Calculated properties

Crystal; System; Theory; Remark; Result
Si2H6* → SiH3SiH2* + H* on Ru(0001) already carrying 11.8 × 10¹⁴ F adatoms/cm²; cell cross-section 1.02 nm^2; RPBE//rev-vdW-DF2; "the barrier may be too high, as the path starts above the reactants' lowest state; any barrier to entering the layer is left out; an earlier saddle may be higher"; transition-state energy referenced to the vapour-phase reactant 0.65 eV
the reaction CH3OH* → CH3O* + H* on Rh(111) precovered with 1.3 acac per nm²; 1.57 nm² cell, acac: acetylacetonate; rev-vdW-DF2; "this method missed its lab check on clean surfaces' barriers; any barrier to entering the layer is left out"; transition-state energy referenced to the vapour-phase reactant 0.09 eV
loss of one H atom from adsorbed H2O to the Mo(321) surface, leaving OH* and H*, at a CO precoverage of 9.0 per nm²; cell cross-section 1.11 nm^2; r²SCAN+rVV10//rev-vdW-DF2; "the same calculation in rev-vdW-DF2 missed its lab check on clean surfaces' barriers; the layer has a lower arrangement that the search missed; the layer rearranges into a higher form than its reference, and a lower one may exist; the search may have missed a lower arrangement of the layer; any barrier to entering the layer is left out"; transition-state energy referenced to the vapour-phase reactant -0.10 eV
the reaction CH3OH* → CH3O* + H* on Ir(111) precovered with 1.9 hfac per nm²; 1.61 nm² cell, hfac: hexafluoroacetylacetonate; r²SCAN+rVV10//rev-vdW-DF2; "the same calculation in rev-vdW-DF2 missed its lab check on clean surfaces' barriers; the barrier may be too high, as the path starts above the reactants' lowest state; any barrier to entering the layer is left out"; transition-state energy referenced to the vapour-phase reactant -0.11 eV
Si2H6* dissociation into SiH3SiH2* and H* on Si-terminated NbSi2(10-12) with 16.3 preadsorbed F atoms per nm²; cell cross-section 1.53 nm^2; r²SCAN+rVV10//rev-vdW-DF2; "the same calculation in rev-vdW-DF2 missed its lab check on clean surfaces' barriers; the layer has a lower arrangement that the search missed; the surface itself rearranges; the layer rearranges into a higher form than its reference, and a lower one may exist; may include a further rebuilding of the surface"; transition-state energy referenced to the vapour-phase reactant 1.35 eV
dissociation of adsorbed Si3H8 into adsorbed SiH3SiHSiH3 and adsorbed H on the Si-terminated (011) surface of IrSi (b < a < c setting) precovered with 8.9 Cl per nm²; cell cross-section 1.57 nm^2; r²SCAN+rVV10//rev-vdW-DF2; "the same calculation in rev-vdW-DF2 missed its lab check on clean surfaces' barriers; any barrier to entering the layer is left out"; transition-state energy referenced to the vapour-phase reactant 0.27 eV
reaction Rh(CH2CHCH2)(CO)2* → Rh(CO)2* + CH2CHCH2* on the Al/Rh termination of RhAl(110) precovered by C2H5 at 4.0 per nm²; cell cross-section 1.01 nm^2; r²SCAN+rVV10//rev-vdW-DF2; "the same calculation in rev-vdW-DF2 missed its lab check on clean surfaces' barriers; DFT didn't follow the whole path"; "transition-state energy referenced to the vapour-phase reactant -1.39 eV; transition-state energy relative to that on the clean surface, both referenced to the gas phase 1.42 eV"
splitting of H2* into 2 H* on Al-terminated Al3Ti(110) with Cl precoverage of 11.4 per nm²; cell cross-section 1.4 nm^2; r²SCAN+rVV10//rev-vdW-DF2; "the same calculation in rev-vdW-DF2 missed its lab check on clean surfaces' barriers; the layer has a lower arrangement that the search missed; the barrier may be far too high, as the path may not begin at the reactant's lowest pose; the surface itself rearranges; may include a further rebuilding of the surface; a lower path may have been missed; DFT didn't follow the whole path"; transition-state energy referenced to the vapour-phase reactant 0.65 eV